{"compound": "Fe3Co2Ni", "space_group": "P2/m", "system": "+2% biaxial strain in the (100) plane", "method": "DFT (PBE)", "lattice constant a [Å]": 6.172, "lattice constant b [Å]": 2.885, "lattice constant c [Å]": 8.224, "density [g/cm³]": 8.100, "mean distance to the nearest neighbour [Å]": 2.448, "shortest distance from Co to its first shell of neighbours [Å]": 2.430}
{"compound": "SnGeO4", "space_group": "R-3m", "method": "DFT (r2SCAN)", "lattice constant a [Å]": 5.929, "lattice constant c [Å]": 29.03, "density [g/cm³]": 2.878, "mean distance to the nearest neighbour [Å]": 1.768}
{"compound": "GeSi", "space_group": "#156", "method": "DFT (PBE)", "lattice constant a [Å]": 3.962, "lattice constant c [Å]": 12.99, "density [g/cm³]": 3.790, "mean distance to the nearest neighbour [Å]": 2.410, "shortest distance from Si to another atom [Å]": 2.358}
{"compound": "NbWO4", "space_group": "Pmn21", "system": "+2.4% biaxial strain in the (001) plane", "method": "DFT (PBE)", "lattice constant a [Å]": 2.867, "lattice constant b [Å]": 10.24, "lattice constant c [Å]": 4.847, "density [g/cm³]": 7.952, "mean distance to the nearest neighbour [Å]": 2.010, "shortest distance from O to its first shell of neighbours [Å]": 1.985}